Task: estimate the r2SCAN with half a core hole result for an O atom (neighbours Ga at 1.86 Å (which has 4 O), Ga at 1.88 Å (4 O), Ga at 1.88 Å (4 O)) in a-InGaZnO4 model prepared by cooling at 3 K/ps (defect-free, melt-quenched sample 3, broadened by 1 eV, energy scale aligned to the experimental peak of ZnO) (remark: such values missed their lab check; a learned potential made the glass).
Answer: oxygen K-edge XAS onset (0.25 Mb cross-section threshold) 533.64 eV, O K-edge absorption centroid position in the 528–548 eV window 539.28 eV, photon energy of the 1st of 3 absorption maxima at the oxygen K edge 535.6 eV, energy position of oxygen K-edge XANES peak 2 of 3 537.7 eV and E_peak (O K-edge absorption, peak 3 of 3) 544.8 eV